Simulation summary

Task: estimate the PBE result for SrRh₂Zn₂ (I4/mmm).
Answer: density 7.21 g/cm3, E_compound − E_competing phases 5 meV per atom, cohesive energy 3.37 eV atom⁻¹ and density of states at the Fermi level 0.41 per eV per atom

Q: What does r2SCAN give for ordered ReO3-type FeZrF₆?
A: The density is 3.22 g/cm3, the E_compound − E_competing phases is 26 meV per atom and the cohesive energy is 5.34 eV atom⁻¹.

Q: What does r2SCAN give for Mn2FeGe (Cmcm)?
A: The density is 7.65 g/cm3, the E_compound − E_competing phases is 41 meV per atom, the cohesive energy is 3.85 eV atom⁻¹ and the density of states at the Fermi level is 0.57 per eV per atom.

Q: What does r2SCAN give for Ca₂AuIn (Cmcm)?
A: The density is 6.07 g/cm3, the E_compound − E_competing phases is 151 meV per atom, the cohesive energy is 3.06 eV atom⁻¹ and the density of states at the Fermi level is 0.45 per eV per atom.

Q: What does r2SCAN give for Li2MgH4 (Cmmm)?
A: The density is 0.99 g/cm3 and the E_compound − E_competing phases is 38 meV per atom.

Q: What does r2SCAN give for Y₃ScH₄ (Fm-3m)?
A: The density is 4.06 g/cm3, the cohesive energy is 3.78 eV atom⁻¹ and the density of states at the Fermi level is 0.475 per eV per atom.

Task: estimate the r²SCAN+rVV10 result for BaGa₃Te₄ (R-3m).
Answer: density 4.88 g/cm3, E_compound − E_competing phases 59 meV per atom and cohesive energy 3.45 eV atom⁻¹

Task: estimate the r²SCAN+rVV10 result for RbAg₂VSe₄ (I-42m).
Answer: density 5.22 g/cm3, E_compound − E_competing phases 70 meV per atom, cohesive energy 3.50 eV atom⁻¹ and density of states at the Fermi level 0.02 per eV per atom